{"formula": "C4H8ClCuOS", "sg": "P21/c, monoclinic", "xc": "r2SCAN+rVV10", "energy above hull (E_hull) [meV atom⁻¹]": 141, "cohesive energy [eV per atom]": 4.10, "density ρ [g/cc]": 2.13}